First-principles data

GaN, rhenium dopant on a gallium site, charge +2, spin 1, about C3v symmetry, nucleus: Ga with 4 N at 1.92 to 2.02 Å, 3.25 Å from the atom with the most spin, mean of 6 alike
functional: HSE06 hybrid DFT
remark: the isotropic part lacks core polarization
⁶⁹Ga A-tensor eigenvalue of least magnitude: 33.4 MHz
⁶⁹Ga A-tensor eigenvalue of intermediate magnitude: 33.4 MHz
largest-magnitude principal value of the ⁶⁹Ga hyperfine tensor: 43.3 MHz